Relaxed structures from a DFT study of interstitial H in amorphous SnO2

They can include metastable forms and reference structures, such as a clean host or a free molecule. Learned potentials proposed many of the starting structures, and made any amorphous part.

A periodic cell (HO104Sn52, charge -1), relaxed in r2SCAN:
157
Lattice="12.6305 0 0 0 12.6305 0 0 0 12.6305" pbc="T T T"
Sn 12.067 4.575 0.111
O 1.144 1.321 0.166
Sn 8.563 5.883 0.154
Sn 4.452 6.436 0.164
O 3.822 1.104 0.294
Sn 2.72 2.875 0.304
O 9.731 7.711 0.309
O 0.573 11.193 0.419
O 6.127 11.742 0.422
Sn 9.014 11.972 0.814
Sn 5.785 1.022 0.892
Sn 1.099 7.738 0.906
O 1.168 4.031 0.997
O 6.748 5.498 1.008
O 3.708 4.749 1.122
O 5.876 3.024 1.176
O 12.242 6.358 1.153
O 2.313 9.333 1.337
O 5.066 9.595 1.363
O 11.412 3.588 1.749
O 8.057 10.478 1.696
O 9.649 5.689 1.796
O 7.738 0.626 1.953
O 4.703 7.052 2.017
Sn 10.756 7.435 2.069
O 12.297 8.849 2.053
O 2.416 11.913 2.097
O 2.615 2.314 2.308
O 10.352 11.735 2.33
O 2.155 7.029 2.419
Sn 6.082 10.967 2.409
O 8.482 3.515 2.511
Sn 1 10.452 2.467
O 5.07 0.161 2.688
Sn 0.648 3.067 2.741
Sn 6.638 4.305 2.663
Sn 3.71 8.672 2.774
O 9.195 8.448 2.889
Sn 3.282 5.533 2.989
O 0.358 1.161 3.111
Sn 3.156 0.713 3.346
Sn 10.293 4.365 3.256
O 10.218 1.833 3.527
Sn 9.217 10.396 3.491
Sn 8.282 1.782 3.564
Sn 11.355 0.274 3.841
O 2.043 4.241 3.841
O 5.043 4.888 3.781
O 6.484 2.545 3.94
O 7.417 5.998 3.896
O 10.607 6.484 3.945
O 2.108 9.368 3.913
O 4.97 9.947 3.88
O 12.552 11.199 4.016
O 12.142 4.021 4.146
O 7.354 10.978 4.056
O 3.924 7.259 4.426
Sn 8.861 7.346 4.647
O 4.024 1.898 4.785
O 1.271 6.557 4.879
Sn 5.737 6.553 4.853
O 9.886 11.764 4.888
O 2.404 12.29 4.914
O 9.364 4.13 4.963
O 6.906 8.188 5.226
O 9.386 9.285 5.216
O 7.971 1.153 5.511
Sn 0.875 4.766 5.503
Sn 1.687 8.319 5.609
Sn 6.318 10.121 5.563
O 5.46 12.085 5.582
O 12.007 0.665 5.74
Sn 5.91 1.46 5.696
O 1.286 2.707 5.966
Sn 0.586 11.72 6.015
Sn 3.643 11.554 6.348
O 8.908 6.425 6.44
O 1.903 10.264 6.422
Sn 3.245 2.746 6.522
O 2.76 4.768 6.548
O 12.572 8.2 6.48
O 5.303 3.129 6.684
O 5.541 5.879 6.707
Sn 9.687 10.71 6.683
Sn 10.043 4.499 6.76
O 4.745 9.825 6.775
O 12.101 4.401 6.92
O 10.455 2.46 7.04
O 11.702 10.754 6.951
O 3.797 0.838 7.136
O 7.613 10.539 7.148
Sn 12.469 2.04 7.248
O 2.901 7.871 7.165
Sn 8.729 1.547 7.43
O 8.211 3.625 7.396
O 1.094 0.333 7.614
O 6.758 1.163 7.733
Sn 3.705 6.136 7.713
O 10.007 8.895 7.726
O 9.589 12.364 7.935
Sn 6.412 4.326 7.98
Sn 12.007 9.053 8.112
Sn 8.861 7.283 8.273
O 3.284 11.252 8.336
O 10.257 5.767 8.443
O 2.502 2.594 8.486
Sn 3.807 9.306 8.603
O 4.543 4.624 8.776
Sn 2.743 0.475 8.908
O 7.344 5.888 8.948
O 4.714 7.473 8.911
O 7.351 8.406 8.979
O 12.194 2.197 9.19
O 12.548 7.369 9.169
Sn 7.226 10.387 9.252
H 9.826 4.111 9.423
O 2.373 5.786 9.361
O 9.053 1.645 9.583
O 12.16 10.25 9.628
Sn 6.224 1.21 9.711
O 6.548 3.22 9.726
O 2.289 8.933 9.76
O 5.296 10.113 9.781
Sn 2.978 3.915 9.887
O 9.21 10.397 9.876
O 7.384 12.246 9.885
O 4.34 0.94 9.959
Sn 11.198 6.252 10.142
O 9.902 7.755 10.101
Sn 9.601 12.375 10.109
Sn 6.216 7.125 10.188
Sn 1.508 7.298 10.458
O 1.67 0.135 10.57
Sn 9.625 3.17 10.789
O 11.523 12.475 10.895
Sn 0.194 1.52 10.954
O 1.598 3.166 11.112
O 0.19 5.631 11.11
O 5.475 5.542 11.284
O 7.236 9.871 11.439
O 4.103 3.435 11.486
O 7.752 7.181 11.495
Sn 9.007 8.939 11.529
Sn 12.13 10.486 11.541
O 6.473 1.641 11.712
O 11.378 2.822 11.736
O 10.321 5.261 11.716
O 5.049 8.052 11.66
Sn 6.142 3.657 11.786
O 0.286 8.492 11.803
O 3.496 10.951 11.776
O 9.125 0.511 11.944
O 8.16 3.973 11.939
Sn 5.242 10.093 11.994
O 2.49 6.871 12.202
O 10.233 10.392 12.356
Sn 2.352 12.289 12.618

A periodic cell (HO104Sn52, charge -1), relaxed in HSE06:
157
Lattice="12.6305 0 0 0 12.6305 0 0 0 12.6305" pbc="T T T"
O 1.15 1.31 0.141
Sn 12.056 4.584 0.115
Sn 4.411 6.436 0.131
Sn 8.562 5.883 0.153
O 3.815 1.109 0.299
Sn 2.708 2.867 0.293
O 9.698 7.72 0.321
O 0.588 11.176 0.407
O 6.116 11.74 0.436
Sn 8.999 11.968 0.84
Sn 5.778 1.019 0.883
Sn 1.097 7.742 0.913
O 1.149 4.004 0.984
O 6.784 5.494 1.027
O 3.689 4.746 1.096
O 12.232 6.373 1.137
O 5.898 3.02 1.161
O 2.317 9.322 1.361
O 5.072 9.59 1.363
O 8.04 10.49 1.72
O 11.408 3.613 1.757
O 9.659 5.693 1.783
O 7.736 0.638 1.954
O 4.675 7.05 1.967
Sn 10.75 7.445 2.059
O 12.305 8.847 2.053
O 2.396 11.925 2.097
O 2.596 2.301 2.304
O 10.327 11.728 2.348
O 2.147 7.009 2.412
Sn 6.066 10.965 2.41
O 8.492 3.529 2.547
Sn 1.014 10.444 2.478
O 5.058 0.157 2.673
Sn 0.645 3.076 2.738
Sn 6.652 4.301 2.65
Sn 3.714 8.657 2.775
O 9.226 8.473 2.91
Sn 3.297 5.53 2.961
O 0.322 1.186 3.102
Sn 3.161 0.715 3.343
Sn 10.302 4.399 3.262
O 10.202 1.808 3.538
Sn 9.197 10.404 3.512
Sn 8.279 1.786 3.562
O 5.065 4.901 3.739
Sn 11.353 0.271 3.842
O 2.05 4.258 3.826
O 6.485 2.54 3.932
O 7.429 6.011 3.914
O 10.591 6.5 3.927
O 2.107 9.338 3.916
O 4.967 9.942 3.869
O 12.566 11.214 4.008
O 12.16 4.048 4.13
O 7.334 10.975 4.061
O 3.952 7.237 4.382
Sn 8.859 7.356 4.652
O 4.024 1.891 4.796
Sn 5.747 6.544 4.851
O 1.274 6.561 4.932
O 9.893 11.749 4.899
O 2.415 12.296 4.904
O 9.405 4.148 4.974
O 6.887 8.191 5.225
O 9.35 9.292 5.233
O 7.967 1.182 5.515
Sn 0.888 4.76 5.499
Sn 1.685 8.325 5.626
Sn 6.312 10.12 5.566
O 5.459 12.095 5.591
O 12.016 0.663 5.734
Sn 5.914 1.464 5.689
O 1.291 2.716 5.987
Sn 0.581 11.719 6.019
Sn 3.64 11.565 6.343
O 8.934 6.45 6.446
O 1.906 10.28 6.393
Sn 3.249 2.739 6.532
O 12.591 8.235 6.514
O 2.761 4.755 6.568
O 5.304 3.114 6.694
O 5.527 5.856 6.689
Sn 9.679 10.712 6.692
Sn 10.052 4.497 6.771
O 4.742 9.847 6.769
O 12.097 4.399 6.896
O 11.693 10.763 6.962
O 3.782 0.831 7.135
O 10.456 2.459 7.065
O 2.939 7.872 7.138
Sn 12.47 2.033 7.24
O 7.606 10.528 7.157
Sn 8.729 1.552 7.439
O 8.215 3.632 7.404
O 1.1 0.335 7.599
O 6.77 1.179 7.74
Sn 3.708 6.135 7.715
O 10.005 8.904 7.74
O 9.569 12.364 7.94
Sn 6.409 4.32 7.981
Sn 11.991 9.068 8.131
Sn 8.863 7.284 8.277
O 3.272 11.241 8.322
O 2.542 2.585 8.496
O 10.246 5.764 8.455
Sn 3.822 9.304 8.595
O 4.547 4.634 8.779
Sn 2.745 0.463 8.903
O 7.327 5.895 8.928
O 4.733 7.474 8.894
O 7.368 8.404 9.001
O 12.237 2.192 9.177
O 12.528 7.38 9.186
Sn 7.226 10.384 9.257
H 9.867 4.104 9.429
O 2.383 5.79 9.374
O 9.071 1.644 9.602
Sn 6.222 1.202 9.706
O 6.53 3.21 9.72
O 2.309 8.898 9.733
O 12.184 10.232 9.653
O 5.302 10.107 9.776
O 4.356 0.891 9.937
Sn 2.979 3.918 9.883
O 9.198 10.404 9.891
O 7.384 12.245 9.869
Sn 11.187 6.252 10.145
O 9.896 7.752 10.108
Sn 9.591 12.373 10.12
Sn 6.218 7.117 10.186
Sn 1.492 7.303 10.456
O 1.677 0.145 10.559
Sn 9.631 3.176 10.79
Sn 0.198 1.518 10.943
O 11.515 12.476 10.886
O 1.608 3.162 11.106
O 0.17 5.634 11.11
O 5.488 5.541 11.305
O 7.229 9.863 11.444
O 4.1 3.433 11.478
O 7.754 7.169 11.486
Sn 8.997 8.933 11.525
O 5.048 8.045 11.647
Sn 12.118 10.487 11.554
O 6.457 1.635 11.703
O 11.381 2.831 11.726
O 10.316 5.268 11.719
Sn 6.138 3.646 11.774
O 0.304 8.499 11.813
O 3.512 10.954 11.805
O 8.155 3.977 11.912
O 9.116 0.466 11.957
Sn 5.244 10.081 12.001
O 2.474 6.882 12.193
O 10.232 10.373 12.351
Sn 2.35 12.286 12.618
